When CdHg2Se3 (No. 9) is calculated with r2SCAN+rVV10, the 44 component of the elastic stiffness tensor in Voigt notation is 11.2 GPa, the 55 component of the elastic stiffness tensor in Voigt notation is 11.4 GPa, the 66 component of the elastic stiffness tensor in Voigt notation is 15.9 GPa, the 15 component of the elastic stiffness tensor in Voigt notation is 6.2 GPa, the 25 component of the elastic stiffness tensor in Voigt notation is -6.4 GPa and the 35 component of the elastic stiffness tensor in Voigt notation is -0.1 GPa.
When La8Zn2Ge (C2/m) is calculated with DFT-r2SCAN, the absolute value of eQV_zz/h at the germanium nucleus is 30.3 MHz and the highest Ge NQR frequency is 4.92 MHz.
We ran DFT-r2SCAN on YRhIn (Pnma) and found that its Y 4d partial density of states at the Fermi level per eV per Y atom is 0.52, its Rh 4d partial density of states at the Fermi level per eV per Rh atom is 0.38, its In 5s partial density of states at the Fermi level per eV per In atom is 0.047 and its In 5p partial density of states at the Fermi level per eV per In atom is 0.44.
We ran DFT-r2SCAN on Fe5Ti3P4 (No. 6) and found that its product of resistivity and electron mean free path along the least favourable axis is 84.9 ×10⁻¹⁶ Ω m².